1. CeMg8Al (C2/m): DFT (PBE) maximum local moment m_max 0.90 Bohr magnetons, magnetic polarization J 0.00 T, magnitude of the spin polarization at the Fermi level 0.0 %, energy of the lowest non-ferromagnetic order relative to the ferromagnetic state 0.0 meV per magnetic atom
2. C₅H₁₀PN (P1): r2SCAN+D4 lattice energy (E_latt) 67.9 kJ/mol, E_latt (no dispersion correction) 33.1 kJ/mol
3. Be4 Ti1 Zr1 (F4̄3m), no spin: DFT (r2SCAN) E_f -0.12 eV per atom
4. LiNiFeV2O8 (P-1): r2SCAN+U mean atomic volume 10.7 Å^3/atom
5. Ca4MnO5 (C2/m), double counting: following, kelvin: 600: PBEsol+DMFT at 600 K, paramagnetic DMFT band gap in the paramagnetic phase 4.6 eV, largest dynamically screened local magnetic moment along a single axis in the paramagnetic phase (DMFT) 4.9 Bohr magnetons, largest single-axis instantaneous local moment from dynamical mean-field theory 4.88 Bohr magnetons
6. Al2 Cu3 Gd1 (Cmmm): DFT (r2SCAN) maximum local moment m_max 7.11 Bohr magnetons, magnetic polarization J 0.00 T, magnitude of the spin polarization at the Fermi level 0.0 %, energy of the lowest non-ferromagnetic order relative to the ferromagnetic state -14 meV per magnetic atom
7. A-site-ordered perovskite NaCu₃V₄O₁₂: DFT (r2SCAN) mean atomic volume 9.4 Å^3/atom
8. O8 Ta2 Zn1 Zr1 (P2): DFT (r2SCAN) theoretical density 7.67 g cm⁻³, E_compound − E_competing phases 7 meV per atom, energy of cohesion 6.84 eV per atom
9. Co2 O5 Rb3 (P1): r2SCAN+U calculated band gap Eg 1.45 eV
10. Bi2 Ca3 Li4 Sn1 (I4mm): r2SCAN+rVV10 B0 34 GPa
11. Ca4 O5 Sr1 (R3̄m): hybrid DFT (HSE06) mean atomic volume 14.4 Å^3/atom
12. Br1 Eu1 H2 O2 (P2₁/m): r2SCAN+rVV10 mean atomic volume 12.9 Å^3/atom
13. Ni2 Sb1 Y5 (I4/mcm): DFT (r2SCAN) net spin moment 0.00 μB per atom
14. Fe2 Mn1 O6 Tc1 (R3): r2SCAN+U theoretical density 5.60 g cm⁻³
15. Ir3 Ti1 V1 Zn1 (P4/nmm): DFT (r2SCAN) net spin moment 0.00 μB per atom
16. Mg1 Na6 S1 Se3 (P6₃mc), gap: HSE06, wavelength: 589, thickness: 500: r2SCAN+rVV10 calculated Kane parameter Ep for the transition across the lowest direct bandgap 2.59 eV
17. Cr1 F6 Mn1 (P1̄): r2SCAN+U maximum local moment m_max 3.35 Bohr magnetons, magnetic polarization J 0.00 T, energy of the lowest non-ferromagnetic order relative to the ferromagnetic state -4 meV per magnetic atom
18. Bi4 Co3 Mn1 O12 (P4mm): DFT (r2SCAN) mean atomic volume 12.9 Å^3/atom
19. CaS·2H₂O (P4mm): r2SCAN+rVV10 E_f -1.36 eV per atom
20. Mn2 O6 Pt1 V1 (R3): r2SCAN+rVV10 calculated band gap Eg 0.33 eV
21. I6 Mg1 Rb4 (Im3̄m): r2SCAN+rVV10 mean atomic volume 48.5 Å^3/atom
22. Mn1 Ni1 Sb2 (P3̄m1): r2SCAN+rVV10 maximum local moment m_max 3.79 Bohr magnetons, magnetic polarization J 0.00 T, magnitude of the spin polarization at the Fermi level 0.0 %, energy of the lowest non-ferromagnetic order relative to the ferromagnetic state -43 meV per magnetic atom
23. Ca2 Ni3 O8 (C2/m): r2SCAN+U mean atomic volume 11.1 Å^3/atom
24. Cu3 K3 N1 P1 (R3m): HSEsol E_f -0.16 eV per atom